Computed values

formula  symmetry  method  result
Ca2Ni3Cu  R-3m  r2SCAN meta-GGA  electron phonon coupling lambda 0.25; three lowest branches share of lambda 24 %; superconducting temperature 0.00 K; superconducting temperature anisotropic 0.00 K; Sommerfeld coefficient with phonon enhancement 13 mJ/(K² mol of formula units); states of both spins at Fermi level 0.72 per eV per atom
Sc3InN2  P63/mmc  r2SCAN meta-GGA  electron phonon coupling lambda 0.28; three lowest branches share of lambda 30 %; superconducting temperature 0.00 K; superconducting temperature anisotropic 0.11 K; Sommerfeld coefficient with phonon enhancement 6.3 mJ/(K² mol of formula units); states of both spins at Fermi level 0.35 per eV per atom
anti-CdI2-type Ti2O  P-3m1  r2SCAN meta-GGA  electron phonon coupling lambda 0.24; three lowest branches share of lambda 31 %; superconducting temperature 0.00 K; superconducting temperature anisotropic 0.00 K; Sommerfeld coefficient with phonon enhancement 2.7 mJ/(K² mol of formula units); states of both spins at Fermi level 0.31 per eV per atom
WPt  Pmma  PBEsol + spin-orbit coupling  electron phonon coupling lambda 0.39; three lowest branches share of lambda 27 %; superconducting temperature 0.26 K; superconducting temperature anisotropic 0.41 K; superconducting temperature by McMillan's formula 0.29 K; superconducting temperature by Allen and Dynes formula 0.30 K
TiGe  Pnma  r2SCAN meta-GGA  electron phonon coupling lambda 0.11; three lowest branches share of lambda 15 %; superconducting temperature 0.00 K; superconducting temperature anisotropic 0.00 K; Sommerfeld coefficient with phonon enhancement 0.96 mJ/(K² mol of formula units); states of both spins at Fermi level 0.18 per eV per atom
rocksalt ScSb  Fm-3m  PBEsol + spin-orbit coupling  electron phonon coupling lambda 0.12; three lowest branches share of lambda 38 %; superconducting temperature 0.00 K; superconducting temperature anisotropic 0.00 K; Sommerfeld coefficient with phonon enhancement 0.98 mJ/(K² mol of formula units); states of both spins at Fermi level 0.19 per eV per atom
LaPt2B  P6222  r2SCAN meta-GGA  electron phonon coupling lambda 0.31; three lowest branches share of lambda 23 %; superconducting temperature 0.00 K; superconducting temperature anisotropic 0.00 K; Sommerfeld coefficient with phonon enhancement 3.3 mJ/(K² mol of formula units); states of both spins at Fermi level 0.26 per eV per atom
MnAu4  I4/m  DFT (PBEsol)  electron phonon coupling lambda (carriers by spin, minority) 0.19; transport electron phonon coupling (carriers by spin, minority) 0.20